an extra Ge atom in fluorosilicate glass (SiOF) with 7% F, charge +2, mean over cells' lowest sites / r2SCAN (remark: this method missed its lab check; the glass is a bond-switching model) / d_min(Ge–X), X = any neighbouring atom: 1.99 Å
Ir(111), with a quarter layer of O in fcc hollows (2×2), surface Ir atom (bonded to 9 Ir, and to Cl of the adsorbate; 1.2 Å below the adsorbate-free surface's top heavy atom) beside adsorbed atomic Cl, coverage 0.98 per nm² / r²SCAN ΔSCF on r²SCAN+rVV10 geometries / Ir 4f7/2 binding energy (referenced to the Fermi level, calibrated to one measured line): 60.57 eV / ΔBE(Ir 4f7/2) vs. the substrate peak: -0.24 eV / Ir 4f7/2 BE shift from the substrate line (initial-state part only): -0.29 eV / final-state contribution to the Ir 4f7/2 core-level shift relative to the substrate peak: 0.05 eV
bond-breaking step MoBr4* → MoBr3* + Br* on bromine-precovered molybdenum (110), 5.3 Br nm⁻², periodic surface cell of 1.12 square nanometres / harmonic transition-state theory on RPBE//rev-vdW-DF2 (remark: the barrier may be too high, as the path starts above the reactants' lowest state; no saddle, and the path may rise further) / decadic logarithm of the reactive sticking coefficient at 300 °C in the absence of blocking by the layer: -5.6
one Ru atom on free-standing pristine monolayer 1H-MoS2 / RPBE on r²SCAN+rVV10 geometries (remark: the same calculation in r2SCAN+rVV10 missed its lab check) / E_bind at the most favourable binding site, free-atom reference, positive when bound: 2.26 eV / transition-state energy for penetration relative to the free atom: 1.28 eV
low-density non-crystalline InGaZnO4 (mass density 5.53 g/cm³), 10 O atoms (those within 4 Å of the defect) at an O vacancy holding one H (charge -1; as H on metal; the missing O was bonded to 1 In, 2 Ga and 1 Zn; nearest metals Ga at 1.8 Å, In at 2.5 Å, Ga at 2.5 Å, Zn at 2.7 Å and Zn at 2.9 Å) / r2SCAN (remark: not checked against measurements; a learned potential made the glass; it may ionize in a larger cell; metals trap two of the electrons, and in HSE06 such forms are almost never as stable as charge +1; includes a lasting rearrangement of the glass; without the cell's charged background, about 0.2 eV higher per unit of positive charge) / initial-state ⟨E_B(defect) − E_B(no defect)⟩ for the O 1s level of the same atoms: -0.20 eV
unsupported (100) nanosheet comprising 8 cationic layers of t-HfO2 (P42/nmc), indexing cell 3.6 Å × 3.6 Å × 5.2 Å, HF uptake of 3 per 37 Å² per side / r²SCAN+rVV10 (remark: not checked against measurements; it may have no barrier to the lower form; only metastable) / surface stress f along the 5.16 Å cell axis (f > 0 for tension): -0.60 N/m / surface stress component perpendicular to the 5.16 Å axis (positive in tension): -2.58 N/m / unsigned shear surface stress along the cell's 5.16 Å side: 0.93 N/m
amorphous InGaZnO_x (In/Ga/Zn molar ratio 4/2/3), Ga atom (bonded to 5 O; 3.57 Å from the defect) at an O vacancy (charge +2; the missing O was bonded to 2 In and 1 Ga; nearest metals In at 2.3 Å, In at 2.3 Å, Ga at 2.4 Å, Zn at 2.6 Å and Zn at 3.4 Å) / LAK on r²SCAN geometries (remark: such values missed their lab check; a learned potential made the glass) / ⁷¹Ga quadrupole coupling constant (C_Q): 10.0 MHz
gas-phase reaction Al(N(CH3)2)(CH3)2 → AlH(CH3)2 + CH3NCH2 / ωB97M-V//PBE0-D3(BJ) (remark: this method missed its lab check on main-group barriers; the saddle lies below the separated products) / enthalpy of activation at 298 K for a single step: 163.7 kJ mol⁻¹
amorphous In-Ga oxide (In:Ga = 1:1), O atom (neighbours Ga at 1.87 Å (which has 4 O), Ga at 1.94 Å (5 O), In at 2.23 Å (7 O), In at 2.29 Å (6 O)), defect-free, quenched sample 4, 1 eV broadening, energy scale calibrated to ZnO's measured peak / r²SCAN with a full core hole (remark: such values missed their lab check; a learned potential made the glass) / leading-edge position of the O K-edge XAS at σ_abs = 0.25 Mb: 532.88 eV / absorption-weighted mean photon energy ⟨E⟩ at the O K edge from 528 to 548 eV: 538.55 eV / O K-edge NEXAFS peak position (1st of 2): 534.4 eV / photon energy of O K-edge absorption peak 2 of 2: 538.0 eV
amorphous HfO2 sandwiched between W(110) electrodes with 6.2 additional O atoms/nm², Hf atom (bonded to 6 O at 2.01 to 2.16 Å; 3.4 Å into the amorphous HfO2 from the electrode's outer plane) in a stack / r²SCAN ΔSCF (remark: atoms' shifts narrowly missed their lab check; one small model of the interface; the stack has a lower, rebuilt form; a final state screened by an electron from the metal, up to 1 eV under the poorly screened one; the oxide's binding energies are probably too high) / Hf 4f core-level shift relative to the free HfF4 molecule (solid BE from E_F, molecular BE from E_vac): -8.32 eV
a free-standing (100) film of 6 cation layers cut from polar orthorhombic (Pca21) ZrO2, polar axis c, with 2 H2O taken up on each face per 26 Å² cell / PBEsol on r²SCAN+rVV10 geometries (remark: not checked against measurements) / energy with respect to the bulk monoclinic (P21/c) phase and isolated H2O at 0 K: 0.9 meV per cation / relative energy of the parent bulk polymorph, referenced to bulk monoclinic P21/c: 52.3 meV per cation
gas-phase reaction Se(nPr)2 → Se(nPr) + nPr / a collision-limit estimate on ωB97M-V//PBE0-D3(BJ) (remark: not checked against measurements) / upper-limit estimate of log10(k_∞ / s⁻¹) at T = 200 °C: -8.6 / upper-limit estimate of log10(k_∞ / s⁻¹) at T = 300 °C: -3.5 / upper-limit estimate of log10(k_∞ / s⁻¹) at T = 400 °C: 0.1
zinc-blende ZnSe, Ge_Zn / r2SCAN / Bader charge of the Ge atom in charge state +2: 1.07 e / Bader charge of the Ge atom in charge state +1: 0.84 e / Bader charge of the Ge atom in charge state 0: 0.73 e
clean, fully strained Si0.5Ge0.5(001)-2×1, lattice-matched in plane to Si (strain −2.0%), reaction Si2H6(g) → Si2H5* + H* (dissociative adsorption) at the two atoms of one dimer (bare Si and bare Si), 2.36 nm² simulation cell / transition-state theory on rev-vdW-DF2//r²SCAN+rVV10 (remark: r2SCAN+rVV10 missed its lab check on barriers; one random arrangement of the alloy) / log10[k(800 °C)/s⁻¹], starting from the adsorbed state: 10.7 / log10[k(1000 °C)/s⁻¹], starting from the adsorbed state: 10.9
2H-WS2 in P63/mmc, Si on S's site / r²SCAN+rVV10 with HSE06 band edges / 0–0 transition energy for hole capture starting from charge state -2: 1.24 eV / relaxation energy for hole capture in charge state -2: 0.16 eV / mean phonon energy of the q → q + 1 hole-capture transition with q = -2: 38 meV / lower limit on the Huang–Rhys factor for hole capture by a center of charge -2: 4.1 / classical nonradiative hole-trapping barrier (defect charge -2 before capture): 1.87 eV / emission linewidth at room temperature for hole capture by the -2 charge state: 0.23 eV
reaction Rh(EtCp)(CO)2(g) + 37/2 O3(g) → Rh(s) + 7 CO2(g) + 2 CO(g) + 37/2 O2(g) + 9/2 H2O(g) / optB88-vdW//rev-vdW-DF2 (remark: this method missed its lab check, putting depositions too far uphill) / reaction energy from total electronic energies: -62.03 eV / reaction free energy ΔG(T = 200 °C, p_i = 1 bar for each gas): -70.40 eV / reaction free energy ΔG(T = 300 °C, p_i = 1 bar for each gas): -72.18 eV / reaction free energy ΔG(T = 400 °C, p_i = 1 bar for each gas): -73.93 eV
otherwise H-covered Si(110), band of the rock of SiH3 bonded to Ge (2 modes per cell) at the reacting site before the step SiH3* → SiH* + H2(g) (at two bonded surface atoms (Ge-SiH3 and Ge-H)), 1.3 nm² cell / rev-vdW-DF2 / ω_harm (intensity-weighted mean): 489 cm^-1
clean anatase TiO2(101) surface, F atom (bonded to Ti of the surface) of reacted F2 (split into 2 × F (on Ti)), areal coverage of 0.86 per square nanometer / r²SCAN+rVV10 (remark: other products may be lower) / distance from adsorbate F to the bonded surface Ti atom: 1.77 Å / height h above the top non-H atom of the adsorbate-free slab: 1.1 Å
gas-phase dissociative electron attachment e⁻ + dioxane → C4H7O2⁻ (SMILES [CH]1COCCO1) + H, parent molecule: 1,4-dioxane / PBE0-D3(BJ)//ωB97X-D3(BJ) (remark: not checked against measurements) / thermochemical threshold at 0 K: 3.77 eV
cubic GaP, Va_P, charge 0, spin 1/2, about Cs symmetry, nucleus: P with 4 Ga at 2.35 to 2.38 Å, 4.57 Å from the atom with the most spin, mean of 2 alike / DD-PBE0 on HSE06 geometries (remark: this charge is never the stable one) / net spin within the atom's Voronoi cell: 0.039 electrons
bare Ru(0001), O atom (bonded to N, and to Ru of the surface) of intact adsorbed N2O, coverage 0.99 per nm² / r²SCAN ΔSCF on r²SCAN+rVV10 geometries (remark: not checked against measurements; at best metastable, as a reacted form is lower) / ΔE_B(O 1s) relative to N-bonded O in N2O gas with the surface's pre-adsorption work function added: -6.66 eV / O 1s CLS in the initial-state approximation, relative to O bonded to N in gas-phase N2O, after addition of the adsorbate-free slab's work function: -1.51 eV / O 1s BE shift due to final-state effects, referenced to O bound to N in N2O vapor (WF of the adsorbate-free surface added to the BE): -5.15 eV
SiO2(101) (α-cristobalite, single SiOH: 4.9 nm⁻²), Cl atom (bonded to Al; one of 5 alike) of intact adsorbed Al2Cl6, areal coverage of 0.61 per square nanometer / r²SCAN ΔSCF on r²SCAN+rVV10 geometries (remark: its lab check passed, but had no case like this; partly dissociated, with a bond stretched by over 18%; at best metastable, as a reacted form is lower) / Cl 2p3/2 binding energy (referenced to the vacuum level of the adsorbate-free surface, calibrated to one measured line): 205.22 eV
interstitially incorporated Rh in amorphous HfO2, ε_F = E_g/2, referenced to the VBM / PBEsol on r²SCAN geometries (remark: not checked against measurements; a learned potential made the glass) / charge state with the lowest formation energy: 1 e
gas-phase dissociative ionization e⁻ + InCl3(OMe2) → InCl3 + Me2O⁺ + 2 e⁻ / B2GP-PLYP-D3(BJ)//ωB97X-D3(BJ) (remark: not checked against measurements) / thermochemical threshold at 0 K: 10.91 eV